compound; space group; case; method; remark; result
rutile TiO2; P42/mnm; W on Ti's site, net spin 0 μB at charge +2 and 1 μB at charge +1; DFT-HSE06; "depends on the cell's size; the host also self-traps holes; such barriers missed their lab check, and real ones can be far lower"; height of the crossing point above the initial-state minimum in the configuration coordinate diagram, hole capture at q = +1 1.26 eV
bixbyite In2O3(111) with a bridging hydroxyl coverage of 3.4 OH/nm²; -; "reaction O-In(acac)2* + H2O → O-In(OH)(acac)* + Hacac (co-reactant's ligand exchange; following O-H* + In(acac)3 → O-In(acac)2* + Hacac; the grafted In is bonded to one O and one OH of the surface), 1.78 nm² cell"; HSE06-D3(BJ)//r²SCAN+rVV10; not checked against measurements; "E_ads before reaction (negative = bound) -1.20 eV; reaction energy from separated reactants to separated products 1.28 eV; reaction energy ΔE, separated reactants → separated products, at the most favorable site found 1.04 eV; reaction energy to the adsorbed product state, referenced to the separated reactants, before desorption -0.17 eV; desorption energy of the gaseous product 1.45 eV"